DFT results

At the HSE06 level, VP2 (C2/m, No. 12) (-1.6% [001] uniaxial strain) shows a density of states within about 0.2 eV of the Fermi energy of 0.056 states/eV per atom, an E_strained − E_unstrained of 3.950 meV per atom and a σ_uniaxial (tensile > 0) of -6.015 GPa. According to r2SCAN, AlB4N5 (I-4, No. 82) has a lowest optical-branch frequency at the BZ center (negative for an imaginary mode) of 466.0 cm⁻¹, an average lattice thermal conductivity at room temperature of 172.9 W/m-K, an in-plane (⊥ c) lattice thermal conductivity at room temperature of 173.2 W/m-K, a phonon thermal conductivity along the c-axis at room temperature of 172.2 W/m-K and a κl,avg (300 K, no isotope scattering) of 188.1 W/m-K. According to rSCAN, ordered Zr0.5Ti0.5O (P321, No. 150) has a density of states within about 0.4 eV of the Fermi energy of 0.145 states/eV per atom. At the PBEsol level, PbMg4Te3Se2 (C2/m) shows a calculated band gap Eg of 1.0 eV. At the GFN1-xTB (tight binding) level, Ge3SiC4 (P-6m2) (remark: doubtful: it relaxed to a cell whose proportions differ from the given one's by over 8%) shows a calculated direct gap Eg,dir of 1.930 eV. At the EV93 level, BaGa2O4 (I41/a, No. 88) shows a CBM effective mass of 0.35 m₀. According to r2SCAN+D3(BJ), CNH6F (R3m, No. 160) (+1.5% biaxial strain in (0001), no Poisson relaxation) has a calculated band gap Eg of 6.7 eV. At the LDA level, ZnTe (P6422) (+2.25% uniaxial strain along [0001], other dimensions held) shows an E_strained − E_unstrained of 3.910 meV per atom and a σ_uniaxial (tensile > 0) of 2.231 GPa. According to PBEsol, ordered Ta0.5Nb0.5Au (P4/mmm, No. 123) has an intrinsic resistivity at 300 K of 14 μΩ-cm. At the HISS level, ordered Al0.125In0.75Ga0.125N (P3m1, No. 156) (fixed ScIn6GaN8 cell) shows a calculated direct gap Eg,dir of 1.659 eV. According to r2SCAN, Ca3Bi2 (R-3, No. 148) (remark: without LO-TO splitting) has a maximum zone-center phonon frequency (no LO-TO splitting) of 210 cm⁻¹. According to r2SCAN, TiMoCu (P4/nmm, No. 129) (-0.75% isotropic strain within the (100) plane) has a lattice parameter c of 8.762 Å, a theoretical density of 8.004 g/cm^3, a ⟨dNN⟩ of 2.617 Å, a distance from titanium to the closest atom in its first coordination shell of 2.622 Å, a maximum distance from Ti to its first-shell neighbors of 2.731 Å and an εzz (z normal to the (100) plane) of 0.598 %.